According to DFT-HSE06, ZnSi2As2Te2 (#113) (wavelength: 193) has a refractive index at 193 nm on HSE06's bands of 1.77 and a birefringence at 193 nm on HSE06's bands of 0.014.
According to DFT-HSE06, Zr3TiO4S4 (#99) (wavelength: 193) has a refractive index at 193 nm on HSE06's bands of 2.62 and a birefringence at 193 nm on HSE06's bands of 0.273.
According to DFT-HSE06, SrTi3O7 (#11) (wavelength: 193) has a refractive index at 193 nm on HSE06's bands of 2.48 and a birefringence at 193 nm on HSE06's bands of 0.424.
According to DFT-HSE06, MgPd3O6 (#65) (wavelength: 193) has a refractive index at 193 nm on HSE06's bands of 1.85 and a birefringence at 193 nm on HSE06's bands of 0.811.
According to DFT-HSE06, TeO2 (Fm-3m) (wavelength: 193) has a refractive index at 193 nm on HSE06's bands of 2.50 and a birefringence at 193 nm on HSE06's bands of 0.000.
According to DFT-HSE06, AuScO2 (#166) (wavelength: 193) has a refractive index at 193 nm on HSE06's bands of 1.76 and a birefringence at 193 nm on HSE06's bands of 0.760.